Calculated properties

4H-SiC (space group P63mc), Y on C's site, 4H polytype, quasi-cubic (k) C site, charge +3, Y relaxed off the site, like an interstitial beside a vacancy by hybrid DFT (HSE06) (remark: from a small supercell, whose images affect the defect strongly) -> smallest eigenvalue of the on-site force-constant matrix of Y 11.1 eV/Å², on-site IFC of Y (intermediate axis) 18.0 eV/Å², on-site force constant of Y along the stiffest direction 39.6 eV/Å²